DFT results

BeCu₂GeTe₄ (No. 82) was studied in HSE06, where its minimum vertical separation between the two lowest conduction bands near the CBM (HSE06, up to 5 eV) equals 1.37 eV.